Simulation summary

According to HSE06 hybrid DFT, tetragonal CaLa2RuY [P4/mmm] (with the lattice vectors of SrLa2YRu) has a density of electronic states g(E) within roughly 0.2 eV on either side of the Fermi level of 0.811 states/eV per atom.
At the r2SCAN+D3(BJ)-ATM level, orthorhombic MgV5 [Cmmm] shows a density of electronic states g(E) within roughly 0.2 eV on either side of the Fermi level of 0.925 states/eV per atom.
At the SCAN level, α-Zr (strained +1.5% in shear between [11-20] and [0001]) shows a density of electronic states g(E) within roughly 0.2 eV on either side of the Fermi level of 0.938 states/eV per atom and an average vF of 3.294 10⁵ m/s.
At the r2SCAN+rVV10 level, orthorhombic Mn2Se4Sn [Cmmm] shows a density of electronic states g(E) within roughly 0.2 eV on either side of the Fermi level of 0.059 states/eV per atom and a largest atomic spin magnetic moment of 4.436 μ_B.
At the DFT-LDA level, Rh2Ge [P-62m] (on the lattice of Pd2Ge) shows a density of electronic states g(E) within roughly 0.2 eV on either side of the Fermi level of 1.181 states/eV per atom.
According to DFT-LDA, hexagonal ReSiZr [P-62m] has a density of electronic states g(E) within roughly 0.2 eV on either side of the Fermi level of 0.286 states/eV per atom.
According to r2SCAN+rVV10, CaSc2Pd3 [P4/mmm] has a density of electronic states g(E) within roughly 0.2 eV on either side of the Fermi level of 0.575 states/eV per atom.
At the HISS level, trigonal ordered PtSe1.5Te0.5 [P3m1] (-2% [1-100] uniaxial strain) shows a density of electronic states g(E) within roughly 0.2 eV on either side of the Fermi level of 0.102 states/eV per atom.